DFT results

compound & symmetry & theory & result \\
\hline
CdPd2(PO4)2 & Fddd, No. 70 & r2SCAN & hole mass (along b) 1.1 m_e; hole mass (along a) 2.9 m_e; hole mass (along c) 16 m_e \\
Ca2PdCl8 (calcium palladium chloride) & C2/m, No. 12 & r2SCAN+rVV10 & hole mass (along b) 1.7 m_e; hole mass (at 31° from the normal to the ab plane) 12 m_e; hole mass (at 5° from [10−1]) 28 m_e \\